DFT (PBEsol) gives the calcium manganese gallium oxide Ca₂MnGaO₅ (Cm) an electronic density of states near the Fermi level (within about 0.4 eV) of 0.088 states/eV per atom, a spin polarization near the Fermi level of 75.54 % and a largest on-site spin moment of 3.304 μB.
vdW-DF2 gives a (100) slab of W-Co-Ni compound WCoNi₂ (I4/mmm) (7.0 Å thick film) a calculated bandgap of 0.00 eV.
DFT (r2SCAN) gives a neutral Sc vacancy defect (Vac_{Sc}) in scandium silver gallium sulfide ScAg₂GaS₄ (I-4) (simulation box of 32 atoms) a calculated largest energy gap near the Fermi level of 1.884 eV and a calculated HOMO-LUMO gap of 0.000 eV.
hybrid DFT (HSE06) gives the rubidium chromium fluoride Rb₃CrF₆ (Fm-3m) a cell length a of 9.099 Å, a volumetric mass density of 3.724 g/cm^3, a mean nearest-neighbor separation of 2.249 Å and an avg. distance from Rb to its 6 NNs of 3.038 Å. In experiments on it, a = 9.03 Å (cubic high-temperature form).
hybrid DFT (HSE06) predicts that a neutral Si vacancy defect (Vac_{Si}) (site 2 of 2) in keatite (SiO₂) (simulation box of 36 atoms) has a mean outward relaxation of the nearest neighbours around the defect of 0.058 Å and a displacement d_max of the most displaced host atom of 0.620 Å.
PBEsol+DMFT gives a (010) slab of La-Rh-Zn compound LaRh₂Zn₅ (Immm) (7.5 Å thick film) a largest lasting magnetic moment of any d shell in the paramagnetic regime of 0.027 μB, an instantaneous d-shell moment (maximum over sites) of 1.013 μB and a quasi-particle mass in units of the bare band mass of 1.024.
DD-RSH-CAM gives a neutral K vacancy in K2SrNiN6O12 (Fm-3) (44-atom cell) a calculated largest energy gap near the Fermi level of 4.581 eV, a total spin magnetic moment of the cell of 3 μB and a largest on-site spin moment of 1.695 μB.
MACE-MPA-0 (machine-learned potential) gives a Be atom occupying a Mg lattice site (Be_{Mg}) in Li-Mg-Cd-Bi compound Li₂MgCdBi₂ (P-4m2) (1 in every 4 substituted) a substitution energy of 1.45 eV.